Calculated properties

compound & functional & remark & rate per path of hopping on the terrace (25 °C) [s⁻¹] & rate per path of hopping on the terrace (100 °C) [s⁻¹] \\
\hline
Mn/Pd(111) (single adatom, B step, triangular microfacet) & transition-state theory on r2SCAN+rVV10 with PBEsol's prefactor & this method missed its lab check on barriers; the slab's magnetism may be an artefact & 2e+10 & 5.2e+10 \\